When a (11-20) slab of CdMg2O4Zn (space group R3m, No. 160) (6.2 Å film) is calculated with PBE+D3(BJ) (remark: doubtful: it includes the strain energy of another functional's geometry), the surface formation energy is 2.01 J m⁻².
When the (010) surface of GaAlP2 (space group Pmc21) (13.4 Å film) is calculated with DFT-r2SCAN (remark: doubtful: it includes the strain energy of another functional's geometry), the surface formation energy is 0.77 J m⁻².
We ran DFT-PBE on the (001) surface of RuRhO4 (space group P21/c) (10.3 Å film) and found that its surface formation energy is 1.28 J m⁻².
We ran r²SCAN+SOC on a (0001) slab of Ru (ruthenium metal) (8.5 Å film) (remark: doubtful: it includes the strain energy of another functional's geometry) and found that its surface formation energy is 2.80 J m⁻².
When a (010) slab of Al3As3GaP (space group Cm, No. 8) (6.0 Å film) is calculated with PET-OMAD-S (machine-learned potential), the surface formation energy is 0.83 J m⁻².
We ran SevenNet-0 (machine-learned potential) on the (11-20) surface of Ga2PSb (space group P3m1) (4.1 Å film) and found that its surface formation energy is 0.32 J m⁻².
We ran WC on a (110) slab of CsCl-type caesium bromide (space group Pm-3m, No. 221) (9.0 Å film) (remark: doubtful: it includes the strain energy of another functional's geometry) and found that its surface formation energy is 0.14 J m⁻².
We ran PET-MAD-S 1.6 (machine-learned potential) on a (101) slab of L10 CuNi (12.0 Å film) and found that its surface formation energy is 1.98 J m⁻².
When a (0001) slab of ilmenite-type zinc tin trioxide (9.5 Å film) is calculated with rigid-ion Morse (force field), the surface formation energy is 0.88 J m⁻².
When a (110) slab of B2 nickel monoaluminide (space group Pm-3m, No. 221) (4.1 Å film) is calculated with MACE-MPA-0 (machine-learned potential), the surface formation energy is 1.66 J m⁻².
When the (0001) surface of geikielite (MgTiO3) (space group R-3) (18.7 Å film) is calculated with DFT-PBE, the surface formation energy is 1.76 J m⁻².
We ran DFT (LDA) on the (11-20) surface of NiAs-type CrTe (space group P63/mmc) (10.1 Å film) (remark: doubtful: it includes the strain energy of another functional's geometry) and found that its surface formation energy is 0.80 J m⁻².